Formula  Space group  System  Method  Net spin on the atom (in its Voronoi cell) [electrons]
diamond cubic Si  Fd-3m  Mo on Si's site, charge -1, spin 1/2, about D2d symmetry, nucleus: Mo with 4 Si at 2.41 Å, part of the defect and with the most spin  PBEsol on HSE06 geometries  0.838